With DFT (r2SCAN), we obtain for CoB2O4 [I-4, No. 82] a net magnetic moment μ of 0.00 μB per atom.
With DFT (r2SCAN), we obtain for Ba5SrO10C2 [Pmc2_1, No. 26] a net magnetic moment μ of 0.00 μB per atom.
Calculations on PbKIO6 [P312, No. 149] with r²SCAN+rVV10 yield a net magnetic moment μ of 0.00 μB per atom.
Calculations on LaCoC2H [Amm2, No. 38] with DFT (r2SCAN) yield a net magnetic moment μ of 0.00 μB per atom.
With hybrid DFT (HSE06), we obtain for TaCuK2Se4 [Fddd, No. 70] a net magnetic moment μ of 0.00 μB per atom.
With DFT (r2SCAN), we obtain for FeAgCl3 [R3c, No. 161] a net magnetic moment μ of 0.00 μB per atom.
With DFT-PBE, we obtain for AlPd2Sr2 [Fdd2, No. 43] a net magnetic moment μ of 0.00 μB per atom.
With DFT-PBE, we obtain for Au2GdNaGe2 [P-3m1, No. 164] a net magnetic moment μ of 0.00 μB per atom.
Calculations on Cs6Te2S [P-3m1, No. 164] with DFT-PBE yield a net magnetic moment μ of 0.00 μB per atom.
Calculations on MnGeTe3 [C2/m, No. 12] with DFT (r2SCAN) yield a net magnetic moment μ of 0.80 μB per atom.
Calculations on MnH3N [Pma2, No. 28] with r²SCAN+rVV10 yield a net magnetic moment μ of 0.00 μB per atom.
Calculations on CuRb2Cl4 [I4/mmm, No. 139] with r²SCAN+rVV10 (remark: the magnetic order is undecided) yield a net magnetic moment μ of 0.00 μB per atom.
Calculations on Rb2CuZn3Sb4 [P42/mcm] with r²SCAN+rVV10 yield a net magnetic moment μ of 0.00 μB per atom.
With hybrid DFT (HSE06), we obtain for Li2CuN [P63/mmc] a net magnetic moment μ of 0.00 μB per atom.
With r²SCAN+U, we obtain for GaNiLa2O6 [C2/m, No. 12] a net magnetic moment μ of 0.10 μB per atom.
Calculations on Nb3Zr [P4/mmm, No. 123] with DFT (r2SCAN) yield a net magnetic moment μ of 0.00 μB per atom.
Calculations on HgIBr [P2_1, No. 4] with r²SCAN+D4 yield a net magnetic moment μ of 0.00 μB per atom.
Calculations on CuNa3F4 [Cm, No. 8] with r²SCAN+rVV10 yield a net magnetic moment μ of 0.00 μB per atom.
With DFT (r2SCAN), we obtain for Na2SnGe2O7 [P-1] a net magnetic moment μ of 0.00 μB per atom.
With DFT (r2SCAN), we obtain for ScIr2In [Fm-3m] a net magnetic moment μ of 0.00 μB per atom.
With PBE+U, we obtain for wurtzite MnO a net magnetic moment μ of 0.00 μB per atom.
Calculations on BaAgTeF [P4/nmm] with hybrid DFT (HSE06) yield a net magnetic moment μ of 0.00 μB per atom.
Calculations on InAuY [P-62m, No. 189] with DFT (r2SCAN) yield a net magnetic moment μ of 0.00 μB per atom.
With DFT (r2SCAN), we obtain for VI2 [Pnma, No. 62] a net magnetic moment μ of 1.00 μB per atom.